Simulation summary

* the gas-phase abstraction W((CH3)3CN)2(N(CH3)2)2 + OH → W((CH3)3CN)2(CH3NCH2)(N(CH3)2) + H2O: r2SCAN-D4//ωB97X-D3(BJ) (remark: the same calculation in ωB97M-V missed its lab check on transition metals' reaction enthalpies) 298 K reaction enthalpy -123.2 kJ mol⁻¹